Calculated properties

1. Sr8Ca15ScSb16 [Cm]: HSE06 largest atomic magnetic moment 0.60 μ_B, magnetization 0.01 T